Computed values

rhombohedral InGaZnO₄ (R3m) with Mn substituting for 11.1% of the Zn (1.4×10²¹ dopants per cm³), Ga/Zn layer-ordered crystal, periodic neutral dopants, pristine r2SCAN cell, no SOC
functional: HSE06 on r²SCAN geometries
remark: not checked against measurements; the valence band edge is ill-defined
computed lowest majority-spin in-gap impurity band centre, E − E_VBM: 0.19 eV
computed E_IB,bottom − E_V for the lowest majority-spin impurity band in the gap: 0.16 eV
computed top of the lowest majority-spin impurity band in the gap above the valence band edge: 0.22 eV
electron occupancy of the lowest spin-up (majority) impurity band in the gap: 100 %
share on Mn of the lowest majority-spin impurity band in the gap: 56 %
Mn-neighbor weight of the lowest impurity band in the majority-spin gap: 22 %

rutile GeO2 (P42/mnm) with Mo on 6.25% of the Ge sites (2.2×10²¹ cm⁻³), periodic array of neutral dopants, at the undoped r2SCAN lattice, no spin-orbit coupling
functional: r²SCAN
remark: not checked against measurements
computed lowest majority-spin in-gap impurity band centre, E − E_VBM: 1.04 eV
computed E_IB,bottom − E_V for the lowest majority-spin impurity band in the gap: 0.93 eV
computed top of the lowest majority-spin impurity band in the gap above the valence band edge: 1.12 eV
electron occupancy of the lowest spin-up (majority) impurity band in the gap: 100 %
share on Mo of the lowest majority-spin impurity band in the gap: 79 %
Mo-neighbor weight of the lowest impurity band in the majority-spin gap: 7 %

Ge_N-doped cubic BN (F-43m) at 6.25% N-site occupancy (5.3×10^21 cm^-3), ordered neutral dopants, r2SCAN lattice parameters of the pristine host, site symmetry -43m, spin-orbit coupling neglected
functional: TASK on r²SCAN geometries
remark: not checked against measurements; another form is close in energy, and other methods may prefer it; its carriers are neither clearly free nor bound; the valence band edge is ill-defined
computed lowest majority-spin in-gap impurity band centre, E − E_VBM: 1.35 eV
computed E_IB,bottom − E_V for the lowest majority-spin impurity band in the gap: 1.15 eV
computed top of the lowest majority-spin impurity band in the gap above the valence band edge: 2.21 eV
electron occupancy of the lowest spin-up (majority) impurity band in the gap: 100 %
share on Ge of the lowest majority-spin impurity band in the gap: 37 %
Ge-neighbor weight of the lowest impurity band in the majority-spin gap: 29 %

HfS₂:Nb (space group P-3m1) with Nb substituting 11.1% of Hf, [Nb_Hf] = 1.7×10²¹ cm⁻³, neutral dopants periodically arranged in the layered bulk, cell fixed to the undoped r2SCAN+rVV10 one, spin-orbit interaction omitted
functional: LAK on r²SCAN+rVV10 geometries
remark: not checked against measurements; its carriers are neither clearly free nor bound
computed lowest majority-spin in-gap impurity band centre, E − E_VBM: 1.06 eV
computed E_IB,bottom − E_V for the lowest majority-spin impurity band in the gap: 0.87 eV
computed top of the lowest majority-spin impurity band in the gap above the valence band edge: 1.30 eV
electron occupancy of the lowest spin-up (majority) impurity band in the gap: 50 %
share on Nb of the lowest majority-spin impurity band in the gap: 63 %
Nb-neighbor weight of the lowest impurity band in the majority-spin gap: 17 %